Compound, Space group, Case, Method, Remark, Energy of formation [eV/atom], lab value
C1 N3 Nb2 Ti2, "I4/mmm, no. 139", -, MACE-MPA-0 (machine-learned potential), -, -1.22, -
Hg1 Se4 Sn1 Zn1, "I-4, no. 82", -, PET-OMAD-S (machine-learned potential), -, -0.38, -
Hf1 N5 Ti2 Zr2, "R-3m, no. 166", -, PET-MAD-S 1.6 (machine-learned potential), -, -1.93, -
Al1 Ga2 Li2 Sn1, "Cm, no. 8", -, GGA-PBEsol, -, -0.20, -
Mg1 O4 Sn3, "Pmm2, no. 25", -, revTPSS, doubtful: it includes the strain energy of another functional's geometry, -1.57, -
In1 P2 Y1, "R-3m, no. 166", -, GGA-PBE, -, -0.72, -
Br6 Ge1 Zn1, "R3, no. 146", "ultrathin sheet, 1 ML", PET-MAD-S 1.6+D3(BJ) (machine-learned potential), -, -0.84, -
Fe2 Pd1 Pt1, "I4/mmm, no. 139", -, PET-OMat-S (machine-learned potential), -, -0.15, -
Ba5 Cd1 O6, "Pmmm, no. 47", -, SevenNet-l3i5 (machine-learned potential), -, -2.21, -
Cr1 Cs3 F12 V2, "Amm2, no. 38", -, GGA-PBEsol, -, -2.85, -
O4 Ru1 Zr1, "I41md, no. 109", -, SevenNet-0 (machine-learned potential), -, -2.10, -
Al1 Ga1, "Aem2, no. 39", -, GGA-PBEsol, doubtful: it includes the strain energy of another functional's geometry, 0.08, -
Ba1 Li2 Mg1 O8 P2, "P-3, no. 147", -, GGA-PBE, doubtful: it includes the strain energy of another functional's geometry, -2.62, -
Nb4 S5 Te3, "Cm, no. 8", -, PET-OMat-S (machine-learned potential), doubtful: it includes the strain energy of another functional's geometry, -0.79, -
Br4 Co1 Ni1, "P2/m, no. 10", -, PET-OMat-S (machine-learned potential), doubtful: it includes the strain energy of another functional's geometry, -0.47, -
Ge1 Pt6 Si2, "P-6, no. 174", -, BLYP, doubtful: it includes the strain energy of another functional's geometry, -0.34, -
In2SeS, R3m, -, LDA, doubtful: it includes the strain energy of another functional's geometry, -0.53, -
orthorhombic palladium monogermanide, -, -, SevenNet-0 (machine-learned potential), -, -0.46, -
C1 Ge2 Si2 Sn1, "P3m1, no. 156", -, SevenNet-0 (machine-learned potential), -, 0.37, -
C1 Ta1 W1, "P3m1, no. 156", -, GGA-PBEsol, -, -0.40, -
Ag1 Cu6 K1 O4, "R-3m, no. 166", -, GGA-PBEsol, doubtful, -0.45, -
YGaAlN3, Cm, -, LDA, -, -1.43, -
Mo1 S1 Te1, "Cm, no. 8", -, PBE+D3(BJ), -, -0.63, -
WC-type vanadium mononitride, -, -, GGA-PBE, -, -1.19, VN (Fm-3m): formation enthalpy -52 kcal/mol (298 K)